## Nb2Mo in I4/mmm, no. 139, (110) slab
r2SCAN results
remark: on (110), O next to Nb, H to Mo and Nb
energy barrier for H2O dissociation from the molecularly adsorbed state (r²SCAN): 0.21 eV
transition-state (TS) energy for H2O splitting at the r2SCAN level: -0.484 eV